Calculated properties

Within DFT (PBEsol), PPdY in F-43m, No. 216 (remark: doubtful) is found to have an εs of 18.7.